Calculated properties

Calculations on a Zn atom (bonded to 4 O; 3.68 Å from the defect) at an O vacancy holding one H (charge -1; as H on metal; the missing O was bonded to 1 Ga and 2 Zn; nearest metals Zn at 1.3 Å, Zn at 2.0 Å, Ga at 2.7 Å, Ga at 3.2 Å and Ga at 3.4 Å) in amorphous Ga-Zn oxide (Ga:Zn = 1:2) with HSE06 on r²SCAN geometries (remark: such values missed their lab check; a learned potential made the glass; metals trap two of the electrons, and in HSE06 such forms are almost never as stable as charge +1) yield a ⁶⁷Zn NQCC (C_Q) of 20.3 MHz.
Calculations on a Zn atom (bonded to 4 O at 1.87 to 2.11 Å) in amorphous In-Zn-O with In:Zn = 1:1 (sample 5, generated by quenching, no defect introduced) with LAK on r²SCAN geometries (remark: such values missed their lab check; a learned potential made the glass) yield a ⁶⁷Zn NQCC (C_Q) of 31.6 MHz.
With LAK on r²SCAN geometries, we obtain for a Zn atom (bonded to 5 O; to 4 O without the defect; 3.02 Å from the defect) at an O vacancy holding two H (charge +2; as one H on metal and a hydroxyl; the missing O was bonded to 3 In and 1 Zn; nearest metals In at 2.1 Å, In at 2.3 Å, Zn at 2.3 Å, In at 2.6 Å and Ga at 3.3 Å) in amorphous multicomponent oxide with In, Ga and Zn cations in a mole ratio of 4:1:1 (remark: such values missed their lab check; a learned potential made the glass) a ⁶⁷Zn NQCC (C_Q) of 14.4 MHz.
Calculations on a Zn atom (bonded to 4 O; 3.93 Å from the defect) at an O vacancy holding one H (charge +1; as H on metal; the missing O was bonded to 2 In and 2 Zn; nearest metals Zn at 2.0 Å, In at 2.1 Å, Zn at 2.1 Å, In at 2.5 Å and Zn at 2.9 Å) in amorphous In-Zn-O with In:Zn = 1:2 with HSE06 on r²SCAN geometries (remark: such values missed their lab check; a learned potential made the glass) yield a ⁶⁷Zn NQCC (C_Q) of 31.5 MHz.
With DFT-r2SCAN, we obtain for a Zn atom (neighbours O at 1.92, 1.96 and 1.99 Å; H at 1.65 Å; nearest metal Zn at 2.59 Å; 1.65 Å from the defect) at interstitial H (charge -1; as H on metal; nearest metals Zn at 1.6 Å, Zn at 1.7 Å, Ga at 2.5 Å, Zn at 2.5 Å and Ga at 3.0 Å) in amorphous In-Ga-Zn oxide (In:Ga:Zn = 2:1:3) (remark: such values missed their lab check; a learned potential made the glass; usually not the lowest form at this charge) a ⁶⁷Zn NQCC (C_Q) of 18.4 MHz and an asymmetry parameter η of the electric field gradient tensor of 0.46.
Calculations on a Zn atom (bonded to 4 O at 1.93 to 2.02 Å) in amorphous Ga-Zn-O with Ga:Zn = 2:1 (sample 6, generated by quenching, no defect introduced) with r²SCAN with semicore states (remark: such values missed their lab check; a learned potential made the glass) yield a ⁶⁷Zn NQCC (C_Q) of 12.5 MHz.
With HSE06 on r²SCAN geometries, we obtain for a Zn atom (bonded to 5 O; to 4 O without the defect; 2.49 Å from the defect) at interstitial H (charge -1; as a hydroxyl; nearest metals Zn at 2.3 Å, Zn at 2.5 Å, Zn at 2.5 Å, Zn at 2.6 Å and Ga at 2.9 Å) in amorphous multicomponent oxide with In, Ga and Zn cations in a mole ratio of 1:1:4 (remark: such values missed their lab check; a learned potential made the glass; it may ionize in a larger cell; metals trap two of the electrons, and in HSE06 such forms are almost never as stable as charge +1; includes a lasting rearrangement of the glass) a ⁶⁷Zn NQCC (C_Q) of 17.8 MHz.
With HSE06 on r²SCAN geometries, we obtain for a Zn atom (bonded to 4 O; 3.63 Å from the defect) at an O vacancy (charge +2; the missing O was bonded to 1 In and 2 Zn; nearest metals Zn at 2.2 Å, In at 2.2 Å, Zn at 2.2 Å, Zn at 2.5 Å and Zn at 2.8 Å) in amorphous In-Zn-O with In:Zn = 1:3 (remark: such values missed their lab check; a learned potential made the glass; the sign means little, as η is near 1) a ⁶⁷Zn NQCC (C_Q) of -16.5 MHz.
With DFT-r2SCAN, we obtain for a Zn atom (bonded to 3 O and 1 H; to 4 O without the defect; 1.69 Å from the defect) at an O vacancy with one H 2.1 Å away (charge -1; as H on metal; the missing O was bonded to 1 Ga and 3 Zn; the metals nearest to the vacant site are Ga at 1.5 Å, Zn at 1.7 Å, Zn at 1.8 Å, Zn at 2.0 Å and Zn at 3.3 Å) in amorphous In-Ga-Zn oxide (In:Ga:Zn = 1:1:2) (remark: such values missed their lab check; a learned potential made the glass; it may ionize in a larger cell; metals trap two of the electrons, and in HSE06 such forms are almost never as stable as charge +1) a ⁶⁷Zn NQCC (C_Q) of -10.4 MHz and an asymmetry parameter η of the electric field gradient tensor of 0.60.
Calculations on a Zn atom (bonded to 4 O at 1.92 to 2.00 Å) (the 2nd highest in coupling of 3 such) in amorphous In-Zn-O with In:Zn = 1:5 (sample 6, generated by quenching, no defect introduced) with r²SCAN with semicore states (remark: such values missed their lab check; a learned potential made the glass) yield a ⁶⁷Zn NQCC (C_Q) of -13.1 MHz.
With LAK on r²SCAN geometries, we obtain for a Zn atom (bonded to 5 O; 2.74 Å from the defect) at an O vacancy (charge +2; the missing O was bonded to 1 In, 1 Ga and 1 Zn; nearest metals In at 2.2 Å, Ga at 2.5 Å, Zn at 2.7 Å, Zn at 2.7 Å and In at 3.5 Å) in amorphous multicomponent oxide with In, Ga and Zn cations in a mole ratio of 3:2:1 (remark: such values missed their lab check; a learned potential made the glass) a ⁶⁷Zn NQCC (C_Q) of 26.2 MHz.
With r²SCAN with semicore states, we obtain for a Zn atom (bonded to 5 O at 1.96 to 2.20 Å) in amorphous multicomponent oxide with In, Ga and Zn cations in a mole ratio of 1:3:2 (sample 8, generated by quenching, no defect introduced) (remark: such values missed their lab check; a learned potential made the glass) a ⁶⁷Zn NQCC (C_Q) of -6.0 MHz.
Calculations on a Zn atom (bonded to 4 O; 3.70 Å from the defect) at interstitial H (charge -1; as H on metal; nearest metals Zn at 1.6 Å, Zn at 1.7 Å, Zn at 2.8 Å, Zn at 2.8 Å and Ga at 2.9 Å) in amorphous multicomponent oxide with In, Ga and Zn cations in a mole ratio of 1:3:6 with DFT-r2SCAN (remark: such values missed their lab check; a learned potential made the glass; usually not the lowest form at this charge; includes a lasting rearrangement of the glass) yield a ⁶⁷Zn NQCC (C_Q) of -14.1 MHz and an asymmetry parameter η of the electric field gradient tensor of 0.65.
With HSE06 on r²SCAN geometries, we obtain for a Zn atom (bonded to 4 O; 2.44 Å from the defect) at interstitial H (charge -1; as a hydroxyl; nearest metals Zn at 2.4 Å, Zn at 2.4 Å, Zn at 2.5 Å, Zn at 2.6 Å and Ga at 2.7 Å) in amorphous Ga-Zn oxide (Ga:Zn = 1:1) (remark: such values missed their lab check; a learned potential made the glass; metals trap two of the electrons; includes a lasting rearrangement of the glass) a ⁶⁷Zn NQCC (C_Q) of -17.4 MHz.
Calculations on a Zn atom (bonded to 4 O at 1.91 to 2.01 Å) in amorphous In-Zn-O with In:Zn = 5:1 (sample 6, generated by quenching, no defect introduced) with LAK on r²SCAN geometries (remark: such values missed their lab check; a learned potential made the glass) yield a ⁶⁷Zn NQCC (C_Q) of 19.0 MHz.
Calculations on a Zn atom (bonded to 4 O at 1.91 to 2.01 Å) in amorphous Ga-Zn-O with Ga:Zn = 1:5 (sample 6, generated by quenching, no defect introduced) with r²SCAN with semicore states (remark: such values missed their lab check; a learned potential made the glass) yield a ⁶⁷Zn NQCC (C_Q) of 10.1 MHz.
With HSE06 on r²SCAN geometries, we obtain for a Zn atom (bonded to 4 O; 3.48 Å from the defect) at interstitial H (charge -1; as a hydroxyl; nearest metals Ga at 2.4 Å, In at 2.7 Å, Ga at 3.0 Å, Ga at 3.3 Å and Ga at 3.4 Å) in amorphous multicomponent oxide with In, Ga and Zn cations in a mole ratio of 1:4:1 (remark: such values missed their lab check; a learned potential made the glass; metals trap two of the electrons, and in HSE06 such forms are almost never as stable as charge +1; includes a lasting rearrangement of the glass) a ⁶⁷Zn NQCC (C_Q) of -30.4 MHz.
With DFT-r2SCAN, we obtain for a Zn atom (bonded to 4 O; 3.70 Å from the defect) at interstitial H (charge -1; as a hydroxyl; nearest metals Zn at 2.6 Å, In at 2.9 Å, In at 2.9 Å, Ga at 3.0 Å and In at 3.1 Å) in amorphous multicomponent oxide with In, Ga and Zn cations in a mole ratio of 3:1:1 (remark: such values missed their lab check; a learned potential made the glass; it may ionize in a larger cell; metals trap two of the electrons, and in HSE06 such forms are almost never as stable as charge +1) a ⁶⁷Zn NQCC (C_Q) of 26.2 MHz and an asymmetry parameter η of the electric field gradient tensor of 0.69.
Calculations on a Zn atom (bonded to 4 O; 3.41 Å from the defect) at interstitial H (charge -1; as H on metal; nearest metals Ga at 1.6 Å, Ga at 1.7 Å, Ga at 2.8 Å, Ga at 3.0 Å and Ga at 3.1 Å) in amorphous Ga-Zn oxide (Ga:Zn = 5:1) with DFT-r2SCAN (remark: such values missed their lab check; a learned potential made the glass; usually not the lowest form at this charge) yield a ⁶⁷Zn NQCC (C_Q) of 13.8 MHz and an asymmetry parameter η of the electric field gradient tensor of 0.68.
With LAK on r²SCAN geometries, we obtain for a Zn atom (bonded to 5 O; 3.75 Å from the defect) at an O vacancy with one H 2.3 Å away (charge -1; as H on metal; the missing O was bonded to 3 In and 1 Ga; the metals nearest to the vacant site are In at 1.9 Å, In at 1.9 Å, Ga at 2.1 Å, In at 2.6 Å and Ga at 3.6 Å) in InGaZnO$_4$ in the amorphous phase (remark: such values missed their lab check; a learned potential made the glass; it may ionize in a larger cell; metals trap two of the electrons, and in HSE06 such forms are almost never as stable as charge +1) a ⁶⁷Zn NQCC (C_Q) of -17.0 MHz.
With HSE06 on r²SCAN geometries, we obtain for a Zn atom (bonded to 4 O and 1 H; to 5 O without the defect; 1.85 Å from the defect) at interstitial H (charge -1; as H on metal; nearest metals In at 1.8 Å, Zn at 1.9 Å, Ga at 2.3 Å, In at 2.6 Å and In at 3.5 Å) in amorphous In-Ga-Zn oxide (In:Ga:Zn = 2:3:1) (remark: such values missed their lab check; a learned potential made the glass; usually not the lowest form at this charge; includes a lasting rearrangement of the glass) a ⁶⁷Zn NQCC (C_Q) of -19.3 MHz.
Calculations on a Zn atom (bonded to 4 O at 1.96 to 2.06 Å) in amorphous multicomponent oxide with In, Ga and Zn cations in a mole ratio of 5:1:6 (sample 6, generated by quenching, no defect introduced) with LAK on r²SCAN geometries (remark: such values missed their lab check; a learned potential made the glass) yield a ⁶⁷Zn NQCC (C_Q) of 21.1 MHz.
With LAK on r²SCAN geometries, we obtain for a Zn atom (bonded to 4 O; 3.68 Å from the defect) at two interstitial H from a split H2 (charge 0; as one H on metal and a hydroxyl; the metals nearest to either H are Zn at 1.8 Å, In at 2.0 Å, Zn at 2.5 Å, In at 2.6 Å and In at 2.6 Å) in amorphous In-Zn-O with In:Zn = 2:1 (remark: such values missed their lab check; a learned potential made the glass) a ⁶⁷Zn NQCC (C_Q) of 31.2 MHz.
With DFT-r2SCAN, we obtain for a Zn atom (bonded to 5 O; 2.47 Å from the defect) at interstitial H (charge -1; as a hydroxyl; nearest metals Ga at 2.2 Å, Zn at 2.4 Å, Zn at 2.5 Å, Ga at 2.5 Å and Zn at 2.6 Å) in amorphous multicomponent oxide with In, Ga and Zn cations in a mole ratio of 1:2:1 (remark: such values missed their lab check; a learned potential made the glass; metals trap two of the electrons, and in HSE06 such forms are almost never as stable as charge +1; includes a lasting rearrangement of the glass) a ⁶⁷Zn NQCC (C_Q) of 22.2 MHz and an asymmetry parameter η of the electric field gradient tensor of 0.58.